According to DD-r2SCANH with spin-orbit coupling, ThSiO<sub>4</sub> [I4<sub>1</sub>/amd, #141] has an excess of the least direct gap over the band gap by DD-r2SCANH of 0.12 eV.

At the DD-r2SCANH with spin-orbit coupling level, AgMg<sub>2</sub>InS<sub>4</sub> [Pmn2<sub>1</sub>, #31] shows an excess of the least direct gap over the band gap by DD-r2SCANH of 0.00 eV.

At the DD-r2SCANH with spin-orbit coupling level, ordered Mg<sub>0.5</sub>Hg<sub>0.25</sub>Cd<sub>0.25</sub>S [P-4m2, #115] shows an excess of the least direct gap over the band gap by DD-r2SCANH of 0.00 eV.

According to DD-r2SCANH with spin-orbit coupling, ZrO<sub>2</sub> [Pca2<sub>1</sub>, #29] has an excess of the least direct gap over the band gap by DD-r2SCANH of 0.15 eV.

At the DD-r2SCANH with spin-orbit coupling level, Be<sub>2</sub>PbSnP<sub>4</sub> [I-4, #82] shows an excess of the least direct gap over the band gap by DD-r2SCANH of 0.34 eV.

At the DD-r2SCANH with spin-orbit coupling level, In<sub>2</sub>TeS<sub>2</sub> [Cmc2<sub>1</sub>, #36] shows an excess of the least direct gap over the band gap by DD-r2SCANH of 0.01 eV.

At the DD-r2SCANH with spin-orbit coupling level, KNb3O8 [Cmcm] shows an excess of the least direct gap over the band gap by DD-r2SCANH of 0.14 eV.

According to DD-r2SCANH with spin-orbit coupling, Ca<sub>3</sub>GeSi<sub>2</sub>O<sub>9</sub> [P-1, #2] has an excess of the least direct gap over the band gap by DD-r2SCANH of 0.15 eV.

At the DD-r2SCANH with spin-orbit coupling level, CuP<sub>2</sub> [P2<sub>1</sub>/c, #14] shows an excess of the least direct gap over the band gap by DD-r2SCANH of 0.01 eV.

According to DD-r2SCANH with spin-orbit coupling, scheelite-type NaTcO<sub>4</sub> [I4<sub>1</sub>/a, #88] has an excess of the least direct gap over the band gap by DD-r2SCANH of 0.00 eV.

At the DD-r2SCANH with spin-orbit coupling level, Sr<sub>2</sub>CuO<sub>2</sub>Cl [R-3m, #166] shows an excess of the least direct gap over the band gap by DD-r2SCANH of 0.07 eV.

At the DD-r2SCANH with spin-orbit coupling level, GeAsSe [Pnna] shows an excess of the least direct gap over the band gap by DD-r2SCANH of 0.10 eV.

At the DD-r2SCANH with spin-orbit coupling level, In<sub>3</sub>VO<sub>7</sub> [Cmcm, #63] shows an excess of the least direct gap over the band gap by DD-r2SCANH of 0.13 eV.

At the DD-r2SCANH with spin-orbit coupling level, ilmenite-type ZnSnO<sub>3</sub> [R-3, #148] shows an excess of the least direct gap over the band gap by DD-r2SCANH of 0.07 eV.

According to DD-r2SCANH with spin-orbit coupling, ordered Sr<sub>0.25</sub>Ca<sub>0.75</sub>O [Pm-3m, #221] has an excess of the least direct gap over the band gap by DD-r2SCANH of 0.00 eV.

According to DD-r2SCANH with spin-orbit coupling, ordered ZnSn<sub>0.5</sub>Ge<sub>0.5</sub>N<sub>2</sub> [Pmn2<sub>1</sub>, #31] has an excess of the least direct gap over the band gap by DD-r2SCANH of 0.00 eV.

At the DD-r2SCANH with spin-orbit coupling level, Na3AgSe2 [Ibam] shows an excess of the least direct gap over the band gap by DD-r2SCANH of 0.28 eV.

At the DD-r2SCANH with spin-orbit coupling level, CdTi(BO<sub>3</sub>)<sub>2</sub> [R-3, #148] shows an excess of the least direct gap over the band gap by DD-r2SCANH of 0.12 eV.

According to DD-r2SCANH with spin-orbit coupling, Na<sub>3</sub>GaS<sub>3</sub> [P2<sub>1</sub>/c, #14] has an excess of the least direct gap over the band gap by DD-r2SCANH of 0.04 eV.

At the DD-r2SCANH with spin-orbit coupling level, Ga<sub>2</sub>GeO<sub>5</sub> [Pnnm, #58] shows an excess of the least direct gap over the band gap by DD-r2SCANH of 0.00 eV.

At the DD-r2SCANH with spin-orbit coupling level, CuBS<sub>2</sub> [I-42d, #122] shows an excess of the least direct gap over the band gap by DD-r2SCANH of 0.00 eV.

At the DD-r2SCANH with spin-orbit coupling level, CuCd<sub>2</sub>GaS<sub>4</sub> [I-4, #82] shows an excess of the least direct gap over the band gap by DD-r2SCANH of 0.00 eV.

At the DD-r2SCANH with spin-orbit coupling level, cubic double perovskite Sr<sub>2</sub>AlTaO<sub>6</sub> shows an excess of the least direct gap over the band gap by DD-r2SCANH of 0.00 eV.

According to DD-r2SCANH with spin-orbit coupling, ordered CuGa<sub>0.5</sub>Al<sub>0.5</sub>Te<sub>2</sub> [I-4, #82] has an excess of the least direct gap over the band gap by DD-r2SCANH of 0.15 eV.

At the DD-r2SCANH with spin-orbit coupling level, BeCdSn<sub>2</sub>P<sub>4</sub> [I-4, #82] shows an excess of the least direct gap over the band gap by DD-r2SCANH of 0.03 eV.

According to DD-r2SCANH with spin-orbit coupling, Cu2GaAlSe2S2 [C2] has an excess of the least direct gap over the band gap by DD-r2SCANH of 0.00 eV.

At the DD-r2SCANH with spin-orbit coupling level, brownmillerite Sr2In2O5 [Ima2] shows an excess of the least direct gap over the band gap by DD-r2SCANH of 0.00 eV.

At the DD-r2SCANH with spin-orbit coupling level, calcium ferrite-type SrSc<sub>2</sub>O<sub>4</sub> shows an excess of the least direct gap over the band gap by DD-r2SCANH of 0.00 eV.

According to DD-r2SCANH with spin-orbit coupling, Zn<sub>2</sub>SiO<sub>4</sub> [Pbca, #61] has an excess of the least direct gap over the band gap by DD-r2SCANH of 0.00 eV.

According to DD-r2SCANH with spin-orbit coupling, ordered Cd<sub>0.75</sub>Zn<sub>0.25</sub>Se [P-43m, #215] has an excess of the least direct gap over the band gap by DD-r2SCANH of 0.00 eV.

At the DD-r2SCANH with spin-orbit coupling level, Ca<sub>2</sub>YSbO<sub>6</sub> [R-3, #148] shows an excess of the least direct gap over the band gap by DD-r2SCANH of 0.29 eV.

At the DD-r2SCANH with spin-orbit coupling level, Ga<sub>2</sub>Al<sub>4</sub>O<sub>9</sub> [P-3c1, #165] shows an excess of the least direct gap over the band gap by DD-r2SCANH of 0.04 eV.